K2LiNpSe4 (P2/m) was studied in r²SCAN+rVV10 shifted to the HSE06 gap, where its refractive index at long wavelengths equals 2.67, its electronic permittivity equals 7.15, its refractive index at 589 nm equals 2.53, its birefringence at long wavelengths equals 0.565, its birefringence at 589 nm equals 0.539 and its onset of direct absorption at 1 per μm equals 1.14 eV. Within r²SCAN+U+rVV10, trigonal CsInVBr$_6$ (P312) is found to have a mean Bader charge (Cs) of 0.88 e, a mean Bader charge (In) of 1.53 e, a mean Bader charge (V) of 1.37 e and a mean Bader charge (Br) of -0.63 e.